Calculated properties

compound	symmetry	case	theory	result
Nd2Cu2O5	Pbam	-	DFT (r2SCAN)	electron band mass 1.50 m_0
KZnGaF6	Imma	-	DFT (r2SCAN)	calculated band-gap energy 4.66 eV
BaCu(CO3)F2	P63/m	-	DFT (r2SCAN)	net magnetic moment μ 0.12 μB/atom
Ag2SbS3	Imm2	-	r2SCAN+rVV10	interband ε2 at 3 eV 4.5; interband ε2 at 5 eV 6.3
C4H18N2O9P2Zn	P-1	-	r2SCAN+rVV10	formation energy relative to the convex hull 63 meV/atom; cohesive energy Ec 4.21 eV/atom; theoretical density 1.98 g/cm^3
BaCaRhIn2	P4/mmm	-	DFT (r2SCAN)	interband ε2 at 0.5 eV 24; interband ε2 at 0.75 eV 18; interband ε2 at 1 eV 16; interband ε2 at 1.25 eV 13; interband ε2 at 1.5 eV 11; interband ε2 at 2 eV 16
HfSeS	P21/m	-	r2SCAN+rVV10	mean atoms-in-molecules (AIM) charge on Hf 2.16 e; mean atoms-in-molecules (AIM) charge on Se -1.03 e; mean atoms-in-molecules (AIM) charge on S -1.13 e
NiPd4Zn3	P4/mmm	-	DFT (r2SCAN)	interband ε2 at 0.5 eV 63; interband ε2 at 0.75 eV 52; interband ε2 at 1 eV 38; interband ε2 at 1.25 eV 26; interband ε2 at 1.5 eV 23; interband ε2 at 2 eV 18
Ba2HgSb2	Cmc21	-	r2SCAN+rVV10	C11 71.4 GPa; C12 27.5 GPa; C13 24.7 GPa; C22 52.6 GPa; C23 23.4 GPa; C33 36.1 GPa
ScZr4Zn	C2/c	-	DFT (r2SCAN)	DOS at EF 1.00 per eV per atom
RhPS4	P-1	-	r2SCAN+rVV10	formation energy relative to the convex hull 81 meV/atom; cohesive energy Ec 3.98 eV/atom; theoretical density 3.38 g/cm^3
NiZr2Se6	C2/m	-	r2SCAN+rVV10	interband ε2 at 0.5 eV 16; interband ε2 at 0.75 eV 7.7; interband ε2 at 1 eV 7.4; interband ε2 at 1.25 eV 13; interband ε2 at 1.5 eV 8.0; interband ε2 at 2 eV 7.1
Cs2MnBr5	P4/mmm	-	r2SCAN+U+rVV10	electron band mass 7.70 m_0
K2SnI2Cl2	C2/m	Sn-119 Moessbauer spectrometry	r2SCAN+rVV10	Sn IS vs. CaSnO3 or SnO2 4.16 mm/s; QS(Sn) 0.26 mm/s; principal EFG component Vzz at the Sn site -3.09 ×10²¹ V/m²; EFG asymmetry parameter η at the Sn site 0.10
SrTiV2O8	C2/c	-	hybrid DFT (HSE06)	calculated minimum direct energy gap 4.01 eV; calculated Eg^SOC 3.94 eV
Mg3CuGa12	P4/mmm	-	DFT (r2SCAN)	unscreened Drude plasma frequency ħω_p 8.75 eV; minimum unscreened plasma energy over polarizations 7.96 eV; lowest plasmon energy 13.75 eV; negative of the ratio of the real to the imaginary part of the permittivity at 633 nm 2.4; total solar absorptance of an opaque surface 12 %; T_vis of a 10 nm film 11 %
Sr2H2IBr	P4mm	-	r2SCAN+rVV10	average volume per atom 23.6 Å^3/atom
Sr2Rh4IrSb3	P-4m2	-	DFT (r2SCAN)	total DOS at the Fermi energy calculated with SOC 0.57 per eV per atom
Cs2AgSe6	P-1	-	r2SCAN+rVV10	calculated band-gap energy 0.00 eV
SbN2F5	Immm	-	r2SCAN+rVV10	mh* (∥ b) 3.4 m_0; hole effective mass along the c axis 50 m_0
AgCuTiS3	P21/m	-	r2SCAN shifted to the HSE06 gap	static refractive index n(0) 3.29; optical permittivity ε_opt 10.8; 589 nm refractive index 3.89; zero-frequency electronic birefringence Δn(0) 0.404; birefringence at 589 nm 0.492; energy at which direct absorption first reaches 1 per micrometre 1.19 eV
LaMnSbO6	P312	-	r2SCAN+U shifted to the HSE06 gap	index of refraction at 589 nm for light polarized perpendicular to the c-axis 2.14; refractive index nc at 589 nm 2.06
MgFeSiO4 olivine	-	-	r2SCAN+U	formation energy relative to the convex hull 2 meV/atom; theoretical density 3.83 g/cm^3
NiRh3Ir3	P63/m	-	DFT (r2SCAN)	net magnetic moment μ 0.30 μB/atom
Am(SO4)(OH)	P21/c	-	DFT (r2SCAN)	average volume per atom 11.5 Å^3/atom
Y6GeP2S3	C2/m	-	DFT (r2SCAN)	reflectivity for light of wavelength 450 nm 26 %; reflectivity for light of wavelength 550 nm 26 %; reflectivity for light of wavelength 633 nm 27 %; reflectivity for light of wavelength 650 nm 27 %
Hf2ZrNiPd3As4	Pm	-	DFT (r2SCAN)	free-carrier plasma frequency 0.92 eV; root mean square (RMS) electron velocity on the Fermi surface 2.23 ×10⁵ m/s; interconnect figure of merit ρλ 144 ×10⁻¹⁶ Ω m²; ωp,min 0.61 eV; maximum plasma energy ħω_p 1.15 eV; ρλ product along the best axis 87.6 ×10⁻¹⁶ Ω m²
BaNiAgP	P4/nmm	-	DFT (r2SCAN)	Ba 5p PDOS per atom integrated over occupied states 6.0; band center ε_5p − EF of occupied Ba states -13.97 eV; Ni 3d PDOS per atom integrated over occupied states 8.9; band center ε_3d − EF of occupied Ni states -2.40 eV; Ag 4d PDOS per atom integrated over occupied states 9.9; band center ε_4d − EF of occupied Ag states -4.71 eV
GdAuS2	R-3m	-	hybrid DFT (HSE06)	calculated band-gap energy 2.75 eV
Y5Pd4Au	P4/mmm	-	DFT (r2SCAN)	hyperbolic window width 0.00 eV; average interband ε₂ between 800 and 2500 nm 11
Tm2Te5O13	P-1	-	r2SCAN+rVV10	C44 25.5 GPa; C55 40.6 GPa; C66 29.6 GPa; C14 8.3 GPa; C15 -2.1 GPa; C16 0.7 GPa
HfZr2Cu4Si4	Immm	-	DFT (r2SCAN)	Hf 5d PDOS per atom integrated over occupied states 3.3; band center ε_5d − EF of occupied Hf states -2.81 eV; Zr 4d PDOS per atom integrated over occupied states 3.3; band center ε_4d − EF of occupied Zr states -2.98 eV; Cu 3d PDOS per atom integrated over occupied states 9.7; band center ε_3d − EF of occupied Cu states -4.27 eV